{"compound": "LaYO₂CN₂", "space_group": "No. 55", "method": "HSE", "calculated min. direct gap [eV]": 4.51}
{"compound": "ThCu₂Sr₂S₅", "space_group": "No. 12", "system": "neutral S vacancy", "method": "r²SCAN", "total magnetic moment change ΔM upon vacancy formation [μB]": 0.00}
{"compound": "Mg₄CaBaN₄", "space_group": "No. 164", "method": "HSE", "calculated min. direct gap [eV]": 2.15}
{"compound": "Nb6Ni16Ge3As4", "space_group": "R-3m", "system": "(10-14) surface, no spin", "method": "r²SCAN", "γ_surf [J m⁻²]": 1.88}